Calculated properties

ruthenium interstitial in amorphous Sc$_2$O$_3$, charge state +3, ground-state site in each structural model, averaged over models by r2SCAN (remark: this method missed its lab check; a learned potential made the glass) → distance from Ru to its nearest atom 1.93 Å
cubic silicon (Fd-3m, No. 227), Si-site Ru impurity at the 90-degree Shockley partial dislocation, Burgers vector 1/6⟨112⟩, line along ⟨110⟩, glide plane (111), core structure: glide set, with the double-period reconstruction, one defect per 15.4 Å of line by r2SCAN → distance from Ru to its nearest atom (in the bulk, charge 0) 2.31 Å, Löwdin charge of Ru (in the bulk, charge 0) 0.07 e, relaxation volume (in the bulk, charge 0) -2.9 Å³
an extra Ru atom in amorphous ZrSiO4, charge 0, mean over cells' lowest sites by r2SCAN (remark: this method missed its lab check; a learned potential made the glass) → distance from Ru to its nearest atom 2.08 Å